First-principles data

formula	system	functional	remark	fragmentation energy at 0 K [eV]
gas-phase dissociation BCl2(NHtBu)⁺ → BCl(NHtBu) + Cl⁺	-	ωB97M-V//ωB97X-D3(BJ)	not checked against measurements	8.86
the gas-phase dissociation BH2(NH2)⁺ → BH2 + NH2⁺	-	ωB97M-V//ωB97X-D3(BJ)	not checked against measurements	6.79
gas-phase dissociation Zr(NEtMe)3⁻ → Zr(NEtMe)2 + NEtMe⁻	-	ωB97M-V//ωB97X-D3(BJ)	not checked against measurements; a ground state's spin is unsure; spin-contaminated; more diffuse functions might bind the anion more	3.33
gas-phase dissociation ZrCpF⁺ → ZrF⁺ + Cp	-	ωB97M-V//ωB97X-D3(BJ)	not checked against measurements	5.39
dissociation of VOCl₃⁻ into VOCl₂ and Cl⁻ in the gas phase	-	ωB97M-V//ωB97X-D3(BJ)	not checked against measurements; unsure, as CCSD(T) disagrees	3.24
loss of a neutral S atom from gaseous AsS⁻ to give As⁻	-	ωB97M-V//ωB97X-D3(BJ)	not checked against measurements	4.79
gas-phase dissociation Nb(NtBu)H⁻ → NbH + NtBu⁻	-	ωB97M-V//ωB97X-D3(BJ)	not checked against measurements; unsure, as CCSD(T) disagrees; a ground state's spin is unsure	5.80
the gas-phase dissociation GeMe3(NC4H8)⁺ → GeMe2(NC4H8) + CH3⁺	ligand: pyrrolidino	ωB97M-V//ωB97X-D3(BJ)	not checked against measurements	6.07
Ir(CO)(PF₃)⁻(g) → Ir(CO)(g) + PF₃⁻(g)	-	ωB97M-V//ωB97X-D3(BJ)	not checked against measurements; unsure, as CCSD(T) disagrees	4.12
reaction GaH₃(OH₂)⁺(g) → GaH₂(OH₂)(g) + H⁺(g)	-	ωB97M-V//ωB97X-D3(BJ)	not checked against measurements	7.73
formation of separated SO(OH)⁻ and OH from the weakly bound fragment complex SO(OH)₂⁻ in the gas phase	parent molecule: sulfurous acid	ωB97M-V//ωB97X-D3(BJ)	not checked against measurements	3.99
gas-phase dissociation AlMe2(NH3)⁺ → AlMe2⁺ + NH3	-	ωB97M-V//ωB97X-D3(BJ)	not checked against measurements	2.06
gas-phase dissociation Au(N2)⁺ (rearranged) → Au + N2⁺	-	ωB97M-V//ωB97X-D3(BJ)	not checked against measurements; unsure, as CCSD(T) disagrees	8.06
H atom loss from gas-phase CH₃⁻ to give CH₂⁻	-	ωB97M-V//ωB97X-D3(BJ)	not checked against measurements	4.11
gas-phase dissociation TiCl(OMe)⁻ → TiCl⁻ + OCH3	-	ωB97M-V//ωB97X-D3(BJ)	not checked against measurements	4.53
gas-phase dissociation SiH2(thf)⁺ → SiH(thf) + H⁺	thf: tetrahydrofuran	ωB97M-V//ωB97X-D3(BJ)	not checked against measurements	10.16